Calculated properties

r2SCAN run on Cd2Mg2SeTe3 in #5, neutral Mg vacancy (next to 1 Se and 3 Te), 32-atom cell (remark: doubtful: the moment doesn't fit the electron count, so bands are partly filled on this k-mesh) finished: total spin moment per cell = 1.695 μ_B, largest atomic spin magnetic moment = 0.306 μ_B
LDA run on SnCa6O8 in #225, Bi replacing Sn, 1 in 4 finished: total spin moment per cell = 0.999 μ_B, largest atomic spin magnetic moment = 0.155 μ_B
r2SCAN run on AuPt6Rh in #123, Zn replacing Au, 1 in 4 finished: a-axis lattice constant = 3.946 Å, lattice constant c = 7.847 Å, average distance from the dopant site to its 12 nearest neighbors = 2.766 Å, relative variation of the volume per atom = -0.806 %
rev-vdW-DF2 run on ZrBaP2 in #12 finished: mean density of states in a window of roughly ±0.4 eV centred on E_F = 0.225 states/eV per atom
HISS run on AlCr8Zr3 in #156 finished: mean density of states in a window of roughly ±0.4 eV centred on E_F = 0.695 states/eV per atom
r2SCAN run on Rb2SiF6 in Fm-3m, (110) surface, 11.9 Å film finished: average distance from each atom to its closest neighbor = 1.968 Å, distance between the top and bottom atomic planes of the slab = 11.16 Å, shortest nearest-neighbor distance = 1.681 Å
PBEsol run on SrMg4Ag2 in P42/mnm, (001) surface, 11.4 Å film finished: surface energy = 0.85 J m⁻²
HSEsol run on MnCrY2O6 in #14 (remark: not the ground state) finished: calculated E_gap = 2.28 eV
revM06 run on AlInCu2S4 in #42 finished: onset energy of strong light absorption (abs. coeff. 10/μm) = 4.580 eV, optical reflectivity at a wavelength of 589 nm = 15.47 %, refractive index n (λ = 589 nm) = 2.297, absorption index k at 589 nm = 0.000, refractive index n (λ = 193 nm) = 2.851, absorption index k at 193 nm = 0.522
optPBE-vdW run on ZnRhTi in #164 (remark: doubtful: it includes the strain energy of another functional's geometry) finished: enthalpy of formation = -0.57 eV per atom
r2SCAN run on AuNb2Ti5 in #139, neutral Ti vacancy (next to 2 Au, 4 Nb and 2 Ti), 32-atom cell finished: mean density of states in a window of roughly ±0.4 eV centred on E_F = 1.286 states/eV per atom
r2SCAN run on NiCoWTi in #47 finished: a-axis lattice constant = 3.610 Å, length of lattice vector b = 3.668 Å, lattice constant c = 3.889 Å, ρ_calc = 11.26 g/cm3, average distance from each atom to its closest neighbor = 2.574 Å, mean separation ⟨d⟩ between nickel and its 12 closest neighbors = 2.633 Å
MGGAC run on PtV2 (001) in #69, 17.6 Å film finished: calculated E_gap = 0.00 eV
HSE12 run on HfGa2Cd3O8 in #8, neutral O vacancy (site 4 of 8), 28-atom cell finished: calculated largest energy gap near the Fermi level = 2.822 eV, calculated occupied-unoccupied gap = 2.822 eV
r2SCAN run on D022 Al3Ta in #139, Zr replacing Ta, 20% Zr finished: a-axis lattice constant = 3.854 Å, lattice constant c = 8.602 Å, average distance from the dopant site to its 12 nearest neighbors = 2.855 Å, relative variation of the volume per atom = 2.098 %
r2SCAN run on AgAu3 (100) in #139, 4.1 Å film finished: average distance from each atom to its closest neighbor = 2.837 Å, distance between the top and bottom atomic planes of the slab = 2.290 Å, shortest nearest-neighbor distance = 2.826 Å